Simulation summary

Q: What does DFT (PBEsol) give for diffusion of O along the (20-21)[1-210] symmetric tilt GB in hcp Ru (remark: the same calculation in r2SCAN missed its lab check)?
A: The E_segr vs the solute in its ground-state site in bulk Ru (<0 = bound) is -1.30 eV.